Calculated properties

Crystal; Symmetry; Case; Functional; Remark; Result
surface step SiH2OC(CH3)(CHC(CH3)(O))* → acac* + SiH2* on the Co/Si-terminated CoSi(100) surface; -; acac: acetylacetonate; RPBE//rev-vdW-DF2; further bonds break past the saddle; forward activation barrier from the adsorbed reactant 1.21 eV
surface reaction CNC(CH3)NCHO(ads) + O(ads) → CNC(CH3)NCO(ads) + OH(ads) on Ir(111); -; -; RPBE//rev-vdW-DF2; not checked against measurements; reaction energy at infinite separation of the adsorbed species -0.07 eV
isolated W adatom on the clean, Ti-terminated TiN(111) surface; -; unreacted with the surface; r2SCAN+rVV10; "this method missed its lab check; the program warned about an electronic state; the slab's magnetism may be an artefact"; E_b = E_slab + E_atom − E_slab+atom 5.40 eV
coincidence interface of Si-terminated CoSi2(111) with Ta-terminated WC-type TaN(0001); -; matched at 7:12 surface cells, rotated by 10.9°, TaN strained by -2.2% and -2.2%; r2SCAN+rVV10; "not checked against measurements; an idealized interface"; work of separation for cleavage within the CoSi2, with its interfacial layer left attached 3.46 J/m2
gaseous tungsten hexafluoride (WF6); -; "F atom (bonded to W; one of 6 alike), isolated molecule"; PBEsol ΔSCF on r2SCAN+rVV10 geometries; its lab check passed, but lacked some of these elements; "F 1s ionization potential (IP, relative to vacuum, aligned to one experimental line) 693.34 eV; E_B(F 1s) − E_B(F 1s, F bonded to H in HF gas) -0.97 eV"
bare molybdenum(110); -; "reaction InMe3 → InMe2* + Me* (InMe3 = trimethylindium) at a full inhibitor layer of (dimethylamino)trimethylsilane (bound by SiMe3(NMe2) → SiC5H14N* + ½ H2; 2.0 per nm²), 1.54 nm² cell, gas at 10 Pa"; transition-state theory on r2SCAN+rVV10; "not checked against measurements; from a constrained structure, not a true saddle; the inhibitors move aside, over an unknown barrier; the top may be a constrained point on the way into the layer; with estimated vibrations"; "E_a(from adsorbed state, 250 °C) in the Arrhenius rate law 0.54 eV; log10 A (s⁻¹), reaction from the adsorbed state, 250 °C 11.1; log10 of the rate constant from the adsorbed state in s⁻¹ at 250 °C 5.9; log10 of the fraction of impinging molecules that react at 250 °C -6.6"
complexation reaction [InF5(H2O)]²⁻ + F⁻ = [InF6]³⁻ + H2O in water; -; -; r2SCAN-D4/SMD//B3LYP-D4 with 12 explicit outer waters; "the same calculation in ωB97M-V/SMD missed its lab check; the method's mean absolute error on like measurements is 1.9 log units"; log10 of the complex formation constant at 25 °C -2.9
α-quartz SiO2; P3221; P on O's site, with the pure elements as reservoirs; r2SCAN with HSE06 band edges; "not converged with the cell's size; not checked against measurements"; "energy of defect formation with the Fermi level at the gap centre 6.83 eV; energetically most favorable charge state, Fermi level halfway between VBM and CBM 0.00 e"
aminated m-HfO2(001) with 3.8 bridging NH2/nm² and 3.8 bridging OH/nm²; -; reaction N-H* + SiMe3(NMe2) → N-SiMe3* + HNMe2 (SiMe3(NMe2) = (dimethylamino)trimethylsilane), 1.06 nm² cell; HSE06-D3(BJ)//r2SCAN+rVV10; "not checked against measurements; the slab has a lower form"; "reaction energy with the products still adsorbed, referenced to the separated reactants -0.92 eV; ΔE_r for non-interacting reactants going to non-interacting products -0.46 eV; E_des of the gaseous product 0.46 eV"
ligand loss on Rh(211) (Rh(acac)3* → Rh(acac)2* + acac*); -; acac: acetylacetonate; harmonic transition-state theory on optB88-vdW//rev-vdW-DF2; "the same calculation in rev-vdW-DF2 missed its lab check on barriers; DFT didn't follow the whole path"; "base-10 logarithm of the forward reaction rate constant in s⁻¹ at 200 °C 1.5; base-10 logarithm of the forward reaction rate constant in s⁻¹ at 300 °C 3.3; base-10 logarithm of the forward reaction rate constant in s⁻¹ at 400 °C 4.7; base-10 logarithm of the per-site reverse rate constant in s⁻¹ at 300 °C and unit coverages -17.1; log10 of the reaction probability per gas-surface collision at 300 °C 0.0"
monoclinic (P21/c) Hf0.5Zr0.5O2 with Y on 12.5% of the cation sites, Ge on 6.25% of the cation sites and compensating vacancies on 3.12% of the O sites; -; stress-free, one quasi-random Hf13Zr13Y4Ge2O62 cell; LDA; not checked against measurements; "shortest edge length of the pseudo-cubic unit cell 5.116 Å; intermediate pseudocubic lattice parameter 5.157 Å; longest pseudocubic lattice constant 5.222 Å"
bare Si0.5Ge0.5(100), with buckled dimers (p(2×2)); -; C atom (bonded to 3 H and C) of intact adsorbed acetic acid, coverage 0.82 per nm²; r2SCAN on r2SCAN+rVV10 geometries; "one random arrangement of the alloy; less sure, as electrons probably drifted into a level that the hole pulls down"; "Q_Bader of C (final state, incl. core-hole charge) -1.14 e; increase in the adsorbate's Bader electron population with the core hole (an overestimate of the charge transfer) 0.29"
Y-O bond breaking by HCl(aq) in Y2O3 modeled as an Y(OH)F(H2O)-OY(OH)2(H2O) cluster; -; 3 further explicit waters, etchant at 1 mol/L, its parts already together, a path on which the metal first binds the new group; ωB97M-V/C-PCM//B3LYP-D4; "this method missed its lab check; the metal has fewer neighbors than in many solids, so may react far more easily than its film; the metal may hold too few waters; ωB97M-V's barriers on metals are below measured ones; forms with a further bridge, which can be much lower, were left out"; "effective activation Gibbs energy at 25 °C (maximum rise above the lowest preceding minimum, reactants included) 73.4 kJ mol⁻¹; log10 of the Eyring rate constant per bond (s⁻¹) at 25 °C and 1 M preassociated etchant -0.1"
gas-phase reaction BCl2(iPr-amd) → BCl2 + iPr-amd; -; iPr-amd: N,N'-diisopropylacetamidinato; a collision-limit estimate on ωB97M-V//PBE0-D3(BJ); not checked against measurements; "upper-bound log10 k(p→∞) at 200 °C, with k in s⁻¹ -38.6; upper-bound log10 k(p→∞) at 300 °C, with k in s⁻¹ -28.3; upper-bound log10 k(p→∞) at 400 °C, with k in s⁻¹ -21.0"
the aqueous cleavage of the Si-Si bond of SiH2(OH)-SiH2CH3 (a cluster model of carbon-doped silicon) by water; -; 3 further explicit waters, in pure water, direct path with no adduct; r2SCAN-D4/SMD//B3LYP-D4; this method missed its lab check; "free energy of the pre-reaction complex with respect to the isolated reactants at 25 °C 11.2 kJ mol⁻¹; ΔG‡ relative to separated reactants (Si-O forming, Si-Si breaking, 4 H transfers, 25 °C) 126.8 kJ mol⁻¹; ΔG_PC relative to isolated reactants (T = 25 °C) -86.4 kJ mol⁻¹"
gaseous Ni(CO)2(NMe3); -; name: dicarbonyl(trimethylamine)nickel; B2GP-PLYP-D3(BJ)//ωB97X-D3(BJ); "not checked against measurements; the double hybrid and the other functionals disagree; spin-contaminated; more diffuse functions might bind the anion more; the ion is at best metastable; a dipole-bound anion wouldn't show in this basis"; electron affinity (adiabatic) -2.05 eV
amorphous hydrogenated silicon nitride (SiN:H) with 20 atomic percent hydrogen (simulation cell Si44N62H26); -; reaction Si-H + CH3OH → Si-OCH3 + H2 of one molecule with one Si-H bond, at the bond with the lowest transition state found; PBE0-D3(BJ) on r2SCAN+rVV10 geometries; "barely checked against measurements; the glass is a bond-switching model; probably about 0.2 eV too low, to judge by coupled cluster on molecules"; energy barrier relative to the most stable pre-reaction complex at the bond 1.56 eV
HNMe2 adsorbed on bare MgO(100); -; coverage 0.71 per nm², intact; HSE06-D3//r2SCAN+rVV10; -; adsorption energy E_ads (negative = exothermic) -0.93 eV
Cl on the Al sublattice at the Σ5 (210)[001] symmetric tilt GB of Cu3Au-type Al3Sc; -; substituting for Al 3.9 Å from the boundary plane, one solute atom per 1.12 nm²; r2SCAN; not checked against measurements; segregation energy E_seg (zero: solute substituting in bulk Al3Sc, negative: bound) -0.30 eV
dissociative electron capture by gaseous InCl2(PH3) to form the InCl2⁻ anion and neutral PH3; -; -; r2SCAN-D4//ωB97X-D3(BJ); not checked against measurements; thermochemical threshold at 0 K -2.72 eV
amorphous InGaZnO4 with a low mass density of 5.53 g cm⁻³; -; "O atom (bonded to 2 Ga and 2 Zn; 3.97 Å from the defect) at an O vacancy holding two H (charge +2; as one H on metal and a hydroxyl; the missing O was bonded to 2 In, 1 Ga and 1 Zn; nearest metals Ga at 1.7 Å, Zn at 2.0 Å, In at 2.6 Å, In at 2.9 Å and Ga at 3.1 Å)"; r2SCAN; "such values missed their lab check; a learned potential made the glass"; "C_Q(¹⁷O) 3.85 MHz; quadrupolar asymmetry parameter η_Q 0.73"
ZrF4(100) in the β phase; -; reaction Zr* + 4 F* + 4 Sn(acac)2(g) → Zr vacancy + Zr(acac)4(g) + 4 SnF(acac)(g) at a top Zr atom (originally bonded to 6 F), 1.54 nm² cell; ωB97M-V//r2SCAN+rVV10; r2SCAN+rVV10 missed its lab check on which materials etch; ΔE_overall per atom removed 2.63 eV
c-[C(CH(CH3)2)CH2CH2CH(CH3)CHCH] adsorbed on Ru(10-11); -; -; rev-vdW-DF2; -; "adsorbate net charge from Bader charge analysis -0.36 e; adsorption-induced work function change at a coverage of one adsorbate per 1.59 nm² -0.93 eV; highest harmonic wavenumber of the adsorbate 3011 cm-1"
Zn interstitial in a-Al3O3N; -; charge +2, Fermi level at mid-gap, mean over cells' lowest sites; HSE06 on r2SCAN geometries; "not checked against measurements; a learned potential made the glass; the glass settled further in some cells"; dissolution energy with respect to a free Zn atom -0.32 eV